Simulation summary

gaseous CCl4, name: carbon tetrachloride / binary-encounter-Bethe (BEB) theory on Hartree-Fock orbitals with an ωB97M-V threshold (remark: not checked against measurements) / total electron-impact ionization cross section at 12 eV: 0.162 Å² / total electron-impact ionization cross section at 15 eV: 1.57 Å² / total electron-impact ionization cross section at 20 eV: 4.72 Å² / total electron-impact ionization cross section at 30 eV: 9.24 Å² / total electron-impact ionization cross section at 50 eV: 13.0 Å² / total electron-impact ionization cross section at 70 eV: 13.8 Å²
gaseous AsN, name: arsenic mononitride / binary-encounter-Bethe (BEB) theory on Hartree-Fock orbitals with an ωB97M-V threshold (remark: not checked against measurements) / total electron-impact ionization cross section at 12 eV: 0.167 Å² / total electron-impact ionization cross section at 15 eV: 1.02 Å² / total electron-impact ionization cross section at 20 eV: 2.28 Å² / total electron-impact ionization cross section at 30 eV: 3.91 Å² / total electron-impact ionization cross section at 50 eV: 5.10 Å² / total electron-impact ionization cross section at 70 eV: 5.26 Å²
gaseous SnHBr3, name: tribromohydridotin / binary-encounter-Bethe (BEB) theory on Hartree-Fock orbitals with an ωB97M-V threshold (remark: not checked against measurements) / total electron-impact ionization cross section at 12 eV: 0.273 Å² / total electron-impact ionization cross section at 15 eV: 2.75 Å² / total electron-impact ionization cross section at 20 eV: 6.90 Å² / total electron-impact ionization cross section at 30 eV: 11.8 Å² / total electron-impact ionization cross section at 50 eV: 15.0 Å² / total electron-impact ionization cross section at 70 eV: 15.2 Å²
gaseous NCl2, name: nitrogen dichloride / binary-encounter-Bethe (BEB) theory on Hartree-Fock orbitals with an ωB97M-V threshold (remark: not checked against measurements) / total electron-impact ionization cross section at 12 eV: 0.102 Å² / total electron-impact ionization cross section at 15 eV: 0.780 Å² / total electron-impact ionization cross section at 20 eV: 2.40 Å² / total electron-impact ionization cross section at 30 eV: 4.86 Å² / total electron-impact ionization cross section at 50 eV: 7.00 Å² / total electron-impact ionization cross section at 70 eV: 7.51 Å²
gaseous TiF4(py), name: tetrafluoro(pyridine)titanium / binary-encounter-Bethe (BEB) theory on Hartree-Fock orbitals with an ωB97M-V threshold (remark: not checked against measurements; Hartree-Fock's electronic state may differ from DFT's) / total electron-impact ionization cross section at 12 eV: 0.217 Å² / total electron-impact ionization cross section at 15 eV: 0.931 Å² / total electron-impact ionization cross section at 20 eV: 3.18 Å² / total electron-impact ionization cross section at 30 eV: 8.49 Å² / total electron-impact ionization cross section at 50 eV: 14.0 Å² / total electron-impact ionization cross section at 70 eV: 16.1 Å²
gaseous SOCl2, name: thionyl chloride / binary-encounter-Bethe (BEB) theory on Hartree-Fock orbitals with an ωB97M-V threshold (remark: not checked against measurements) / total electron-impact ionization cross section at 12 eV: 0.0853 Å² / total electron-impact ionization cross section at 15 eV: 0.791 Å² / total electron-impact ionization cross section at 20 eV: 2.83 Å² / total electron-impact ionization cross section at 30 eV: 6.04 Å² / total electron-impact ionization cross section at 50 eV: 8.92 Å² / total electron-impact ionization cross section at 70 eV: 9.68 Å²
gaseous RuHF2, name: difluorohydridoruthenium / binary-encounter-Bethe (BEB) theory on Hartree-Fock orbitals with an ωB97M-V threshold (remark: not checked against measurements; Hartree-Fock's electronic state may differ from DFT's) / total electron-impact ionization cross section at 12 eV: 0.0476 Å² / total electron-impact ionization cross section at 15 eV: 0.248 Å² / total electron-impact ionization cross section at 20 eV: 1.29 Å² / total electron-impact ionization cross section at 30 eV: 3.38 Å² / total electron-impact ionization cross section at 50 eV: 5.41 Å² / total electron-impact ionization cross section at 70 eV: 6.19 Å²
gaseous GaCl2(OtBu), name: (tert-butoxo)dichlorogallium / binary-encounter-Bethe (BEB) theory on Hartree-Fock orbitals with an ωB97M-V threshold (remark: not checked against measurements) / total electron-impact ionization cross section at 12 eV: 0.318 Å² / total electron-impact ionization cross section at 15 eV: 1.80 Å² / total electron-impact ionization cross section at 20 eV: 6.24 Å² / total electron-impact ionization cross section at 30 eV: 12.8 Å² / total electron-impact ionization cross section at 50 eV: 18.6 Å² / total electron-impact ionization cross section at 70 eV: 20.0 Å²
gaseous WO2(OEt)2, name: diethoxodioxotungsten / binary-encounter-Bethe (BEB) theory on Hartree-Fock orbitals with an ωB97M-V threshold (remark: not checked against measurements; Hartree-Fock's electronic state may differ from DFT's) / total electron-impact ionization cross section at 12 eV: 0.121 Å² / total electron-impact ionization cross section at 15 eV: 0.975 Å² / total electron-impact ionization cross section at 20 eV: 4.51 Å² / total electron-impact ionization cross section at 30 eV: 10.7 Å² / total electron-impact ionization cross section at 50 eV: 16.7 Å² / total electron-impact ionization cross section at 70 eV: 18.6 Å²
gaseous CoCl2(OH2), name: aquadichlorocobalt / binary-encounter-Bethe (BEB) theory on Hartree-Fock orbitals with an ωB97M-V threshold (remark: not checked against measurements; Hartree-Fock's electronic state may differ from DFT's) / total electron-impact ionization cross section at 12 eV: 0.417 Å² / total electron-impact ionization cross section at 15 eV: 2.04 Å² / total electron-impact ionization cross section at 20 eV: 4.58 Å² / total electron-impact ionization cross section at 30 eV: 8.06 Å² / total electron-impact ionization cross section at 50 eV: 11.0 Å² / total electron-impact ionization cross section at 70 eV: 11.7 Å²
gaseous GeCl2(CO), name: carbonyldichlorogermanium / binary-encounter-Bethe (BEB) theory on Hartree-Fock orbitals with an ωB97M-V threshold (remark: not checked against measurements) / total electron-impact ionization cross section at 12 eV: 0.333 Å² / total electron-impact ionization cross section at 15 eV: 1.73 Å² / total electron-impact ionization cross section at 20 eV: 4.47 Å² / total electron-impact ionization cross section at 30 eV: 8.38 Å² / total electron-impact ionization cross section at 50 eV: 11.5 Å² / total electron-impact ionization cross section at 70 eV: 12.0 Å²
gaseous InHCl2, name: dichlorohydridoindium / binary-encounter-Bethe (BEB) theory on Hartree-Fock orbitals with an ωB97M-V threshold (remark: not checked against measurements) / total electron-impact ionization cross section at 12 eV: 0.0677 Å² / total electron-impact ionization cross section at 15 eV: 1.36 Å² / total electron-impact ionization cross section at 20 eV: 3.94 Å² / total electron-impact ionization cross section at 30 eV: 7.08 Å² / total electron-impact ionization cross section at 50 eV: 9.71 Å² / total electron-impact ionization cross section at 70 eV: 10.2 Å²
gaseous Ti(CF3)(OMe)3, name: trimethoxo(trifluoromethyl)titanium / binary-encounter-Bethe (BEB) theory on Hartree-Fock orbitals with an ωB97M-V threshold (remark: not checked against measurements; Hartree-Fock's electronic state may differ from DFT's) / total electron-impact ionization cross section at 12 eV: 0.152 Å² / total electron-impact ionization cross section at 15 eV: 1.09 Å² / total electron-impact ionization cross section at 20 eV: 3.91 Å² / total electron-impact ionization cross section at 30 eV: 10.0 Å² / total electron-impact ionization cross section at 50 eV: 16.3 Å² / total electron-impact ionization cross section at 70 eV: 18.6 Å²
gaseous CrOBr2, name: dibromooxochromium / binary-encounter-Bethe (BEB) theory on Hartree-Fock orbitals with an ωB97M-V threshold (remark: not checked against measurements; its ionization threshold is unsure; Hartree-Fock's electronic state may differ from DFT's) / total electron-impact ionization cross section at 12 eV: 0.330 Å² / total electron-impact ionization cross section at 15 eV: 2.12 Å² / total electron-impact ionization cross section at 20 eV: 4.90 Å² / total electron-impact ionization cross section at 30 eV: 8.45 Å² / total electron-impact ionization cross section at 50 eV: 11.1 Å² / total electron-impact ionization cross section at 70 eV: 11.6 Å²
gaseous Si(CF3)F2, name: difluoro(trifluoromethyl)silicon / binary-encounter-Bethe (BEB) theory on Hartree-Fock orbitals with an ωB97M-V threshold (remark: not checked against measurements) / total electron-impact ionization cross section at 12 eV: 0.128 Å² / total electron-impact ionization cross section at 15 eV: 0.317 Å² / total electron-impact ionization cross section at 20 eV: 0.849 Å² / total electron-impact ionization cross section at 30 eV: 3.21 Å² / total electron-impact ionization cross section at 50 eV: 6.12 Å² / total electron-impact ionization cross section at 70 eV: 7.44 Å²
gaseous ZrF3(NH2), name: amidotrifluorozirconium / binary-encounter-Bethe (BEB) theory on Hartree-Fock orbitals with an ωB97M-V threshold (remark: not checked against measurements; Hartree-Fock's electronic state may differ from DFT's) / total electron-impact ionization cross section at 12 eV: 0.145 Å² / total electron-impact ionization cross section at 15 eV: 0.449 Å² / total electron-impact ionization cross section at 20 eV: 1.52 Å² / total electron-impact ionization cross section at 30 eV: 4.12 Å² / total electron-impact ionization cross section at 50 eV: 6.82 Å² / total electron-impact ionization cross section at 70 eV: 7.98 Å²
gaseous Sb(CF3)3, name: tris(trifluoromethyl)antimony / binary-encounter-Bethe (BEB) theory on Hartree-Fock orbitals with an ωB97M-V threshold (remark: not checked against measurements) / total electron-impact ionization cross section at 12 eV: 0.148 Å² / total electron-impact ionization cross section at 15 eV: 0.633 Å² / total electron-impact ionization cross section at 20 eV: 1.79 Å² / total electron-impact ionization cross section at 30 eV: 6.08 Å² / total electron-impact ionization cross section at 50 eV: 11.5 Å² / total electron-impact ionization cross section at 70 eV: 13.9 Å²
gaseous WO3, name: tungsten trioxide / binary-encounter-Bethe (BEB) theory on Hartree-Fock orbitals with an ωB97M-V threshold (remark: not checked against measurements; Hartree-Fock's electronic state may differ from DFT's) / total electron-impact ionization cross section at 12 eV: 0.108 Å² / total electron-impact ionization cross section at 15 eV: 0.772 Å² / total electron-impact ionization cross section at 20 eV: 2.42 Å² / total electron-impact ionization cross section at 30 eV: 5.00 Å² / total electron-impact ionization cross section at 50 eV: 7.37 Å² / total electron-impact ionization cross section at 70 eV: 8.19 Å²